Calculated properties

| formula | system | method | remark | rigid dissociation energy for loss of neutral Cl (no atoms relaxed) [eV] |
|---|---|---|---|---|
| (100) face of silicon, 2×1 reconstructed and covered with one hydrogen per dimer atom, after gaining 2.5 HCl units per square nanometer | recoil ejection of Cl from the surface, 1.18 nm² slab at 0 K, outermost Cl launched along the outward normal, 1 bond to substrate Si | HSE06 on r²SCAN geometries | the same calculation in r2SCAN missed its lab check on differences between elements' cohesive energies | 4.51 |